1. beta-gallium oxide, zirconium dopant on a gallium site (ZrGa), octahedral Ga site, +1 charge state: DFT (PBEsol) zirconium–oxygen separation for the 5th to 6th closest neighbouring oxygen atoms 2.18 angstrom, bond-stretching force constant k between Zr and its 5th through 6th closest O atoms 3.4 eV/Å²